formula & symmetry & theory & result \\
\hline
NbV$_3$(PO$_4$)$_6$ & P1, #1 & r2SCAN+U shifted to the HSE06 gap & computed energy difference ΔE (absorption onset minus band gap) 0.00 eV; direct absorption onset at α = 10 μm⁻¹ 2.13 eV; maximum theoretical PV efficiency for a 0.5-micrometer-thick absorber (direct absorption only) 16.4 % \\
Zr$_3$CSe$_3$ & P2$_1$/m, #11 & r2SCAN & average partial charge on zirconium by Bader partitioning 1.85 e; average partial charge on carbon by Bader partitioning -2.23 e; average partial charge on selenium by Bader partitioning -1.10 e \\
NaYUS$_4$ & Imma, #74 & r2SCAN+rVV10 & size of the spin moment per uranium atom with spin-orbit interaction included 1.81 μ_B \\
Ti$_{12}$CuGa$_3$ & P4/mmm, #123 & r2SCAN & Fermi-level density of states 0.84 per eV per atom \\
BaSr$_2$LaRh & P4/mmm, #123 & r2SCAN & asymmetry parameter η of the La EFG tensor 0.00; magnitude of C$_Q$(La) 20.0 MHz; highest La NQR frequency 4.29 MHz; main component V$_{zz}$ of the EFG tensor at Rh 12.7 ×10²¹ V/m²; asymmetry parameter η of the Rh EFG tensor 0.00 \\
ScRuRhIn & Pmmm & r2SCAN & R at λ = 450 nm 45 %; R at λ = 550 nm 46 %; R at λ = 633 nm 50 %; R at λ = 650 nm 50 % \\
CaYGa$_4$ & P6/mmm, #191 & r2SCAN & wavelength at the reflectance minimum 430 nm; reflectance at the dip 39 % \\
RbV$_2$SbO$_8$ & Pnma, #62 & r2SCAN & computed band gap 3.4 eV \\
TiRhIrGe & I-4m2 & r2SCAN & electron occupation of the 4s subshell per germanium atom 1.4; centroid of the occupied Ge 4s PDOS (E$_F$ = 0) -10.38 eV; electron occupation of the 4p subshell per germanium atom 3.0; centroid of the occupied Ge 4p PDOS (E$_F$ = 0) -5.00 eV \\
AgHg(SO$_4$)$_2$ & C2/m, #12 & HSE06 & computed minimum vertical gap between the valence and conduction bands 1.78 eV; computed fundamental gap including spin–orbit effects 1.67 eV \\
Li2BaTcCl8 & P-1 & r2SCAN+rVV10 & volume per atom 25 Å³ per atom \\
CoPd$_2$Se$_6$ & C2/m, #12 & r2SCAN+rVV10 & avg. Im ε$_{inter}$ for λ from 800 to 2500 nm 22 \\
SrCo$_4$Si$_6$ & I$\bar{4}$2m, #121 & r2SCAN & avg. Im ε$_{inter}$ for λ from 800 to 2500 nm 11 \\
K$_2$Co$_3$S$_4$ & Fmmm, #69 & r2SCAN & B/G ratio 2.01; compressional wave velocity 3.93 km/s; speed of sound (transverse waves) 2.15 km/s; Debye-averaged speed of sound 2.39 km/s; T$_{Debye}$ 260 K; minimum lattice contribution to the thermal conductivity 0.61 W/mK \\
LuPdGa$_2$ & Cmcm, #63 & r2SCAN & magnitude of C$_Q$(Pd) 61.7 MHz; highest Pd NQR frequency 16.9 MHz; main component V$_{zz}$ of the EFG tensor at Ga 3.85 ×10²¹ V/m²; asymmetry parameter η of the Ga EFG tensor 0.25; magnitude of C$_Q$(Ga) 15.9 MHz; highest Ga NQR frequency 8.05 MHz \\
LiHfF$_5$ & C2/c, #15 & r2SCAN & volume per atom 15 Å³ per atom \\